DFT results

Q: What does r²SCAN + T-matrix and Boltzmann transport give for the point defect Au_In in ZnInGaO₄ [R3m, rhombohedral] (ordered structure, neutral charge state, defect concentration 1×10²⁰ cm⁻³) (remark: this method missed its lab check; the real, disordered material conducts heat much less well)?
A: The ⟨τph-def⁻¹⟩ at 0.5 THz (mass difference only) is 0.0085 ns⁻¹, the ⟨τph-def⁻¹⟩ at 1 THz (mass difference only) is 0.15 ns⁻¹, the ⟨τph-def⁻¹⟩ at 1.5 THz (mass difference only) is 1.0 ns⁻¹, the ⟨τph-def⁻¹⟩ at 2 THz (mass difference only) is 11 ns⁻¹, the ⟨τph-def⁻¹⟩ at 3 THz (mass difference only) is 18 ns⁻¹ and the ⟨τph-def⁻¹⟩ at 4 THz (mass difference only) is 32 ns⁻¹.